{"formula": "Pm-3m Ti3AlN(100) on Fm-3m MgO(100)", "xc": "r²SCAN+rVV10 with HSE06 band edges", "remark": "this method failed a lab check: a barrier's change between two metals on one substrate", "n-type Schottky barrier height [eV]": 2.19, "p-type Schottky barrier height [eV]": 4.50}
{"formula": "LiTl(100)/YVO4(110) Schottky contact", "xc": "r²SCAN+rVV10 with HSE06 band edges", "remark": "this method failed a lab check: a barrier's change between two metals on one substrate", "n-type Schottky barrier height [eV]": 0.301, "p-type Schottky barrier height [eV]": 4.15}